DFT results

| crystal | space group | method | lowest zone-center optical phonon frequency (negative if imaginary) [cm^-1] |
|---|---|---|---|
| HfZr2N3 | #71 | GGA-PBE | 133.1 |
| BiSbBr6 | #5 | PET-MAD-S 1.6+D3(BJ) (machine-learned potential) | 33.56 |
| Ti2NbN3 | #139 | PET-MAD-S 1.6 (machine-learned potential) | -35.78 |
| Cd2Al5 | #139 | PET-OMat-S (machine-learned potential) | 13.22 |
| Pt3Au2Cu | #12 | EAM (force field) | 64.16 |
| ordered CdS0.25Se0.25Te0.5 | #8 | Stillinger-Weber (force field) | 63.32 |
| Ta2W2CN3 | #44 | PET-OMat-S (machine-learned potential) | 135.9 |
| AuBiTe4 | #10 | PET-MAD-S 1.6 (machine-learned potential) | 30.04 |
| HfSnS4 | #4 | GGA-PBEsol | 58.48 |
| ordered Ta0.25Nb0.75N | #44 | SevenNet-0 (machine-learned potential) | 80.44 |
| WRuO4 | #65 | GGA-PBEsol | 131.6 |
| W2MoGe2Si4 | Imm2 | SevenNet-l3i5 (machine-learned potential) | 106.2 |
| TaWS4 | #8 | PBE+D3(BJ) | 116.3 |
| ordered GaP0.25As0.25Sb0.5 | #8 | GGA-PBEsol | 44.45 |
| Sn3S2Se4 | Cm | DFT-LDA | 52.31 |
| Cu2WS2Se2 | #35 | PBE+D3(BJ) | 80.41 |
| WGeSi | C2/m | PET-OMAD-S (machine-learned potential) | 122.4 |
| Ru2CoNi3Al6 | #65 | GGA-PBE | 108.6 |
| Ag2CuSn | #31 | PET-OMat-S (machine-learned potential) | 54.60 |
| Ru2Ni2Cu | #12 | PET-OMat-S (machine-learned potential) | 139.9 |
| ordered Ge0.5SiSn0.5C | #156 | PET-OMat-S (machine-learned potential) | 78.97 |
| CoNiTe4 | #164 | MACE-MPA-0 (machine-learned potential) | 22.89 |
| Ni2InSb | #31 | GGA-PBEsol | 85.32 |
| BiSb3Se3Te3 | #6 | PET-MAD-S 1.6+D3(BJ) (machine-learned potential) | 41.69 |